MnSi (manganese monosilicide) in P4/mmm
functional: r2SCAN
largest atomic moment: 1.71 μB
magnetisation: 0.00 T
size of the spin polarisation at Fermi level: 0.00 %
lead of parallel spins over the best other order: -66.2 meV per magnetic atom
experiment: MnSi (B20, P213): saturation magnetisation 0.205 T (bulk); MnSi (cubic B20, P213): ordered moment 0.4 μB (for Mn, helimagnetic ordered state)

Bi1 Co3 in P3̄
functional: r²SCAN+rVV10
remark: the magnetic order is undecided
largest atomic moment: 1.95 μB
magnetisation: 0.94 T
size of the spin polarisation at Fermi level: 47 %
lead of parallel spins over the best other order: 0.0 meV per magnetic atom

F1 K1 Mn1 Mo1 O4 in C2/c
functional: HSE06
largest atomic moment: 4.17 μB
magnetisation: 0.00 T
lead of parallel spins over the best other order: -22 meV per magnetic atom

Ba1 Ni3 Ta5 in R3̄m
functional: r2SCAN
remark: the magnetic order is undecided
largest atomic moment: 0.19 μB
magnetisation: 0.05 T
size of the spin polarisation at Fermi level: 17 %
lead of parallel spins over the best other order: 0.0 meV per magnetic atom

Cu2VO3 in P-62c
functional: r²SCAN+U
largest atomic moment: 0.88 μB
magnetisation: 0.00 T
lead of parallel spins over the best other order: -3 meV per magnetic atom

Fe10 Ga4 Si1 V5 in I4/m
functional: r2SCAN
largest atomic moment: 2.10 μB
magnetisation: 0.00 T
size of the spin polarisation at Fermi level: 0.00 %

Co1 Mn1 O5 Y1 in P1̄
functional: r²SCAN+U
largest atomic moment: 2.95 μB
magnetisation: 0.88 T

Fe3 Ni3 Sb4 in P4/mmm
functional: r²SCAN+rVV10
remark: the magnetic order is undecided
largest atomic moment: 2.93 μB
magnetisation: 0.55 T
size of the spin polarisation at Fermi level: 6 %
lead of parallel spins over the best other order: 2 meV per magnetic atom

Ag3 Ba3 V4 in C2/m
functional: r2SCAN
remark: the magnetic order is undecided
largest atomic moment: 1.64 μB
magnetisation: 0.15 T
size of the spin polarisation at Fermi level: 8 %

Co1 Ge2 Mn1 Ni2 in P3̄m1
functional: r2SCAN
largest atomic moment: 3.66 μB
magnetisation: 0.00 T
size of the spin polarisation at Fermi level: 0.00 %
lead of parallel spins over the best other order: -47 meV per magnetic atom

Fe1 Pd1 Ru2 in P6̄m2
functional: r2SCAN
largest atomic moment: 2.76 μB
magnetisation: 0.00 T
size of the spin polarisation at Fermi level: 0.00 %
lead of parallel spins over the best other order: -135 meV per magnetic atom

Ca1 Cu1 Mg1 Se4 V1 in P2₁/m
functional: r2SCAN
remark: the magnetic order is undecided
largest atomic moment: 1.97 μB
magnetisation: 0.13 T
lead of parallel spins over the best other order: 0.0 meV per magnetic atom

O7 Ru1 Sn1 Te1 in C2
functional: r²SCAN+rVV10
largest atomic moment: 1.00 μB
magnetisation: 0.00 T

Be36 C30 Mg2 Ta8 V3 in P4/mmm
functional: r2SCAN
largest atomic moment: 0.91 μB
magnetisation: 0.00 T
size of the spin polarisation at Fermi level: 0.00 %

Al3 Fe4 Mn1 in I4/mmm
functional: r2SCAN
remark: the magnetic order is undecided
largest atomic moment: 2.94 μB
magnetisation: 1.35 T
size of the spin polarisation at Fermi level: 13 %

Fe3Rh4Sn in Im-3m
functional: r2SCAN
largest atomic moment: 3.43 μB
magnetisation: 0.00 T
size of the spin polarisation at Fermi level: 0.00 %
lead of parallel spins over the best other order: -9 meV per magnetic atom

Heusler Co₂ZnGe
functional: r2SCAN
largest atomic moment: 0.76 μB
magnetisation: 0.00 T
size of the spin polarisation at Fermi level: 0.00 %
lead of parallel spins over the best other order: -33 meV per magnetic atom

Sc5C3As in Cmcm
functional: r2SCAN
remark: the magnetic order is undecided
largest atomic moment: 0.17 μB
lead of parallel spins over the best other order: -3 meV per magnetic atom

MnF2 in Pbcn
functional: r²SCAN+U+rVV10
largest atomic moment: 4.23 μB
magnetisation: 0.00 T
lead of parallel spins over the best other order: -18.6 meV per magnetic atom
experiment: MnF2 (rutile, P42/mnm): ordered moment 5 μB (for Mn)

B8 Fe6 Nb7 in P6/m
functional: r2SCAN
largest atomic moment: 1.83 μB
magnetisation: 0.00 T
size of the spin polarisation at Fermi level: 0.00 %
lead of parallel spins over the best other order: -88 meV per magnetic atom

NiSc3O6 in R-3
functional: HSE06
remark: the magnetic order is undecided
largest atomic moment: 1.71 μB
magnetisation: 0.00 T
lead of parallel spins over the best other order: 0.0 meV per magnetic atom

VOF (vanadium(III) oxyfluoride) in P1
functional: r²SCAN+U
largest atomic moment: 1.50 μB
magnetisation: 0.00 T
lead of parallel spins over the best other order: -37 meV per magnetic atom

Mn2 Te5 Y2 in R3̄m
functional: r²SCAN+rVV10
largest atomic moment: 4.24 μB
magnetisation: 0.00 T
lead of parallel spins over the best other order: -271 meV per magnetic atom

Br8 Gd4 H3 K1 in P6̄m2
functional: r2SCAN
remark: the magnetic order is undecided
largest atomic moment: 6.92 μB
magnetisation: 0.00 T
lead of parallel spins over the best other order: -20 meV per magnetic atom